DFT results

At the r2SCAN level, a (010) film of Ta5Ru (about 14 Å thick ({110} on the underlying cubic axes), with Hf for the outermost Ta) shows a theoretical electronic band gap of 0.00 eV.

According to HISS+SOC, the (010) GaIn4P4Sb surface (No. 44) (t_film = 4.2 Å) has a theoretical electronic band gap of 1.46 eV.

At the HSE06 level, the (001) MgCs2Cl4 surface (No. 139) (t_film = 8.4 Å) shows a theoretical electronic band gap of 5.81 eV.

At the r2SCAN+rVV10 level, α-quartz silica shows a theoretical electronic band gap of 6.49 eV. Experimentally, SiO2 (P3221) has a band gap of 9.0 eV (quartz, approximate).

According to HSE06, the (110) MgBaH4 surface (No. 63) (t_film = 11.8 Å) has a theoretical electronic band gap of 3.03 eV.

According to optB88-vdW, BaCa3Zn2N2Sb2 (Pm) has a theoretical electronic band gap of 0.25 eV.

At the HSE06 level, the (010) surface of YSc5P6 (C2/m) (11.3 Å film) shows a theoretical electronic band gap of 0.00 eV.

According to HISS, GaPd2Y (No. 62) has a theoretical electronic band gap of 0.00 eV.

At the HSE06 level, the (001) Al2MnGe surface (No. 63) (t_film = 7.9 Å) shows a theoretical electronic band gap of 0.00 eV.

According to HSE06, the (110) surface of MgFeIr2 (Fm-3m) (8.5 Å film) has a theoretical electronic band gap of 0.00 eV.

According to HSEsol, the (110) surface of Ti4IrAu (P4/mmm) (4.3 Å film) has a theoretical electronic band gap of 0.00 eV.

At the HSE06 level, a (001) film of BaSr (about 10 Å thick, with La for the outermost Sr) shows a theoretical electronic band gap of 0.00 eV.